Simulation summary

Task: estimate the TM result for LaY4Se5 [R-3m].
Answer: computed bandgap 0.00 eV

Task: estimate the r²SCAN result for a neutral Sc-on-La antisite defect (Sc_{La}) in LaScPd₆ [P4/mmm, No. 123] (32-atom cell).
Answer: mean radial shift ⟨Δr⟩ of the defect's first neighbours (negative if inward) -0.085 Å and largest displacement magnitude among host-lattice atoms 0.103 Å

Q: What does evGW@r2SCAN give for a neutral I self-interstitial (Iᵢ) in Rb₂CoI₄ [P2₁/m, No. 11] (28-atom cell)?
A: The computed max. energy gap near E_F is 2.640 eV and the computed energy separation between the highest filled and lowest empty states is 2.640 eV.

Task: estimate the HISS result for a neutral Pd vacancy (site 1 of 4) in PtPd9Au2 [P4/mmm] (24-atom cell).
Answer: electronic DOS in a window of about ±0.4 eV centered on the Fermi energy 0.818 states/eV per atom

Q: What does r2SCAN+rVV10 give for Ta substituting for Mo (site 2 of 2) in Ca3MoO6 [R-3] (1 in 4)?
A: The total spin magnetic moment of the cell is 1 μB and the highest spin magnetic moment among all atomic sites is 0.126 μB.

Q: What does GGA-PBEsol give for the (001) NaAg₂Cl₃ surface [I4/mmm, No. 139] (16.4 Å film)?
A: The EA is 4.42 eV.

Task: estimate the HSE result for Al2In2PAsSb2 [Amm2].
Answer: computed bandgap 0.85 eV

Task: estimate the GGA-PBEsol result for Ti5Cr2C2N5 [R3m].
Answer: lattice parameter a 2.981 Å and cell parameter along the c axis 50.01 Å

Task: estimate the r2SCAN+D3(BJ)-ATM result for the (010) MgAg₅Ga₆ surface [C2/m, No. 12] (8.8 Å film).
Answer: surface energy σ 0.89 J m⁻²

Task: estimate the r²SCAN result for the (11-20) SrCu₂Se₂ surface [P-3m1, No. 164] (10.3 Å film).
Answer: surface energy σ 0.44 J m⁻²

Task: estimate the r²SCAN result for the (001) Fe₂Pd₆Cu surface [Fmmm, No. 69] (11.6 Å film).
Answer: surface energy σ 1.82 J m⁻²

Task: estimate the r²SCAN result for a Li substitutional on Si (Li_{Si}) in barium disilicide (BaSi₂) [P6/mmm, No. 191] (1 in 24).
Answer: substitution energy -0.89 eV